First-principles data

S3SeZr2 (Fmm2) (at a pressure of 12 GPa) was studied in OFR2, where its calculated band gap equals 0.00 eV.
Al5Cu4Ir (P4/mmm) was studied in HSEsol, where its calculated band gap equals 0.00 eV.
Within rVV10, Hf4Se7Te (P3m1) ((0001) biaxial strain, ε = -4.5%) is found to have a calculated band gap of 0.00 eV.
Within HSE06+D3(BJ), C4Se6 (P2_1/c) is found to have a calculated band gap of 1.82 eV.
BrCsO3U (P2_1/m) (+2% [010] uniaxial strain) was studied in DD-r2SCANH, where its calculated band gap equals 4.92 eV.
CdCu2In2Se5 (Cm) ((001) biaxial strain, ε = -0.8%) was studied in PBE0, where its calculated band gap equals 1.23 eV.
W2SSe2Te (P3m1) (+0.8% biaxial strain in the (0001) plane) was studied in HSE06+D3, where its calculated band gap equals 0.95 eV.
Within PBEsol, NiSi3Ta2 (Fmmm) is found to have a calculated band gap of 0.00 eV.
RuPd3Ge2Si2 (P4mm) (+1.5% biaxial strain in the (001) plane) was studied in r2SCAN, where its calculated band gap equals 0.00 eV.
Within B3PW91, AlAs2In3Sb2 (P-4m2) (+3.6% [100] uniaxial strain) is found to have a calculated band gap of 0.59 eV.
Within r2SCAN, Ag2HgSiSe2Te2 (Pm) (-3.6% uniaxial strain along [001]) (remark: doubtful: the gap is so narrow that the bands may be crossed or inverted) is found to have a calculated band gap of 0.14 eV.
C4H5NO4S (P-1) (+4.5% biaxial strain in the (001) plane) was studied in B3LYP, where its calculated band gap equals 5.39 eV.